Simulation summary

Within PET-OMat-S (machine-learned potential), InGa4PSb4 in R3m (+1% biaxial strain in the (10-10) plane) is found to have an E_strained − E_unstrained of 1.576 meV atom⁻¹ and an avg. in-plane stress (+ = tension) of 0.865 GPa.
Within MACE-MPA-0+D3(BJ) (machine-learned potential), zinc blende GaN in F-43m (under uniaxial strain of +2.25% in the [111] direction) is found to have an E_strained − E_unstrained of 6.190 meV atom⁻¹ and a stress along the uniaxial loading direction (positive for tension) of 7.780 GPa.
Within DFT-PBE, trigonal In3GaAl2N6 in P3m1 (+1.6% strain along the [11-20] axis, no transverse cell relaxation) is found to have an E_strained − E_unstrained of 2.452 meV atom⁻¹ and a stress along the uniaxial loading direction (positive for tension) of 3.765 GPa.
Within rev-vdW-DF2, h-BN in P63/mmc (-1% uniaxial strain along [1-100]) is found to have an E_strained − E_unstrained of 2.442 meV atom⁻¹ and a stress along the uniaxial loading direction (positive for tension) of -8.528 GPa.
Within DFT-PBEsol, a two-dimensional crystal of PbO (uniaxial ΔL/L0 = +1.5% along the in-plane direction orthogonal to a shortest lattice vector) is found to have an E_strained − E_unstrained of -0.063 meV atom⁻¹ and a 2D uniaxial stress σ (positive in tension) of -0.041 N/m.
anatase (TiO2) ((001) plane strained biaxially by +3%, remaining dimensions unchanged) was studied in rigid-ion Morse (force field), where its E_strained − E_unstrained equals 28.15 meV atom⁻¹ and its avg. in-plane stress (+ = tension) equals 12.00 GPa.
Within DFT-PBEsol, monoclinic TaNbP2 in Cm ((010)-plane biaxial strain: -0.8%) is found to have an E_strained − E_unstrained of 2.197 meV atom⁻¹ and an avg. in-plane stress (+ = tension) of -2.674 GPa.
In2GaAlSb4 in R3m (+3% biaxial strain in the (0001) plane, other dimensions held) was studied in DFT-PBEsol, where its E_strained − E_unstrained equals 18.48 meV atom⁻¹ and its avg. in-plane stress (+ = tension) equals 2.915 GPa.
monoclinic Al6N5P in Cm ((001)-plane biaxial strain: -1%) was studied in DFT-PBE, where its E_strained − E_unstrained equals 2.364 meV atom⁻¹ and its avg. in-plane stress (+ = tension) equals -3.098 GPa.
Within MACE-MPA-0 (machine-learned potential), BaCo2CN in Fmmm (+3% biaxial strain in the (001) plane) is found to have an E_strained − E_unstrained of 28.07 meV atom⁻¹ and an avg. in-plane stress (+ = tension) of 8.444 GPa.
Within PET-OMat-S (machine-learned potential), MnCoAlSi in F-43m (+1.5% uniaxial strain along [111]) is found to have an E_strained − E_unstrained of 1.935 meV atom⁻¹ and a stress along the uniaxial loading direction (positive for tension) of 3.580 GPa.
W3GeSi5 in Imm2 (+0.75% shear strain between [100] and [001]) was studied in DFT-PBE, where its E_strained − E_unstrained equals 0.470 meV atom⁻¹ and its shear stress equals 1.429 GPa.
Within optB88-vdW, cubic WS3 in Pm-3m ((111)-plane biaxial strain: -1.2%) (remark: doubtful) is found to have an E_strained − E_unstrained of 2.709 meV atom⁻¹.
Within rev-vdW-DF2, trigonal Sn5S3Se7 in P3m1 ((0001) plane strained biaxially by +3%, remaining dimensions unchanged) is found to have an E_strained − E_unstrained of 17.20 meV atom⁻¹ and an avg. in-plane stress (+ = tension) of 3.446 GPa.
Within PBE+D4, rhombohedral Sb2SeTe2 in R3m ((0001)-plane biaxial strain: +0.8%) is found to have an E_strained − E_unstrained of 0.919 meV atom⁻¹ and an avg. in-plane stress (+ = tension) of 0.605 GPa.
Within DFT-PBEsol, trigonal WTeMoO9 in P3m1 (shear strain of +4.5% between the [0001] and [1-100] directions) is found to have an E_strained − E_unstrained of 16.02 meV atom⁻¹ and a shear stress of 7.999 GPa.
A two-dimensional crystal of Sb2S3 (uniaxially strained by +4.8% along a shortest lattice vector) was studied in PET-MAD-S 1.6 (machine-learned potential), where its E_strained − E_unstrained equals 9.886 meV atom⁻¹ and its 2D uniaxial stress σ (positive in tension) equals 2.607 N/m.
Within PET-MAD-S 1.6 (machine-learned potential), tetragonal Ga2AlNSb2 in I-4m2 ((110)-plane biaxial strain: +2%) is found to have an E_strained − E_unstrained of 4.920 meV atom⁻¹ and an avg. in-plane stress (+ = tension) of 1.772 GPa.
Zn2SnSiO6 in R3 (+3.38% shear strain between [0001] and [1-100]) was studied in rigid-ion Morse (force field), where its E_strained − E_unstrained equals 3.124 meV atom⁻¹ and its shear stress equals 3.004 GPa.
Within DFT-PBEsol, m-ZrO2 ((001)-plane biaxial strain: +3%) is found to have an E_strained − E_unstrained of 24.33 meV atom⁻¹ and an avg. in-plane stress (+ = tension) of 10.86 GPa.
Within DFT-PBE, NaRb3H4 in Pmmm (-0.5% uniaxial strain along [010]) is found to have an E_strained − E_unstrained of 0.142 meV atom⁻¹ and a stress along the uniaxial loading direction (positive for tension) of -0.127 GPa.
Within MACE-MPA-0 (machine-learned potential), tetragonal Si2GeSn in P-4m2 ((001)-plane biaxial strain: +0.75%) is found to have an E_strained − E_unstrained of 0.776 meV atom⁻¹ and an avg. in-plane stress (+ = tension) of 0.669 GPa.
rhombohedral BeGeS3 in R3m ((0001)-plane biaxial strain: -1.6%) was studied in PET-MAD-S 1.6+D3(BJ) (machine-learned potential), where its E_strained − E_unstrained equals 7.864 meV atom⁻¹ and its avg. in-plane stress (+ = tension) equals -4.260 GPa.
Within EAM (force field), orthorhombic W4Ag in Fmmm ((001)-plane biaxial strain: -1.2%) is found to have an E_strained − E_unstrained of 7.238 meV atom⁻¹ and an avg. in-plane stress (+ = tension) of -5.980 GPa.
Within DFT-PBE, CuInSe2 in Pmn21 (-2% biaxial strain in the (010) plane) is found to have an E_strained − E_unstrained of 6.033 meV atom⁻¹ and an avg. in-plane stress (+ = tension) of -1.835 GPa.
Within PBE+D3(BJ), ferroelectric CsH2PO4 ((001)-plane biaxial strain: -1.6%) is found to have an E_strained − E_unstrained of 1.520 meV atom⁻¹ and an avg. in-plane stress (+ = tension) of -1.032 GPa.
tetragonal MoGeSi in I4mm ((001)-plane biaxial strain: +2%) was studied in PET-MAD-S 1.6 (machine-learned potential), where its E_strained − E_unstrained equals 15.28 meV atom⁻¹ and its avg. in-plane stress (+ = tension) equals 8.502 GPa.
tetragonal Cu2ZnHfSe4 in I-4 (under uniaxial strain of -1% in the [001] direction) was studied in DFT-PBEsol, where its E_strained − E_unstrained equals 0.254 meV atom⁻¹ and its stress along the uniaxial loading direction (positive for tension) equals -0.350 GPa.
Within DFT-PBEsol, zinc-blende AlAs in F-43m (-3% biaxial strain in the (001) plane) is found to have an E_strained − E_unstrained of 14.91 meV atom⁻¹ and an avg. in-plane stress (+ = tension) of -3.578 GPa.
Within PET-MAD-S 1.6 (machine-learned potential), orthorhombic Nb3V2CN4 in Amm2 ((010)-plane biaxial strain: +4.5%) is found to have an E_strained − E_unstrained of 81.88 meV atom⁻¹ and an avg. in-plane stress (+ = tension) of 27.90 GPa.
Within CHGNet 0.3.0 (machine-learned potential), rock salt PbTe (under uniaxial strain of +1.2% in the [001] direction) is found to have an E_strained − E_unstrained of 0.211 meV atom⁻¹ and a stress along the uniaxial loading direction (positive for tension) of 0.168 GPa.
orthorhombic VTiSi2 in Cmmm (under uniaxial strain of -1.5% in the [001] direction) was studied in MACE-MPA-0 (machine-learned potential), where its E_strained − E_unstrained equals 1.522 meV atom⁻¹ and its stress along the uniaxial loading direction (positive for tension) equals -2.341 GPa.